Simulation summary

A Ga atom (neighbours O at 1.82, 1.86 and 1.95 Å; H at 1.59 Å; nearest metal Zn at 2.95 Å; 1.59 Å from the defect) at an O vacancy holding one H (charge -1; as H on metal; the missing O was bonded to 2 Ga and 1 Zn; nearest metals Ga at 1.9 Å, Zn at 2.1 Å, Ga at 2.6 Å, Zn at 3.0 Å and Zn at 3.1 Å) in amorphous Ga-Zn oxide (Ga:Zn = 1:1) was studied in r2SCAN (remark: not checked against measurements; a learned potential made the glass; metals trap two of the electrons; without the cell's charged background, about 0.2 eV higher per unit of positive charge; with the core hole its sign may differ), where its initial-state Ga 1s binding-energy shift (relative to its element's mean in the defect-free film) equals 0.07 eV and its initial-state Ga 1s binding-energy shift (relative to the same atom without the defect) equals -0.07 eV.

A Ga atom (bonded to 4 O; 3.33 Å from the defect) at an O vacancy (charge 0; the missing O was bonded to 1 In and 2 Ga; nearest metals Ga at 1.5 Å, Ga at 1.7 Å, In at 2.7 Å, Ga at 3.3 Å and Zn at 3.6 Å) in amorphous In-Ga-Zn oxide (In:Ga:Zn = 3:2:1) was studied in r2SCAN (remark: not checked against measurements; a learned potential made the glass; with the core hole its sign may differ), where its initial-state Ga 1s binding-energy shift (relative to its element's mean in the defect-free film) equals -0.10 eV and its initial-state Ga 1s binding-energy shift (relative to the same atom without the defect) equals -0.06 eV.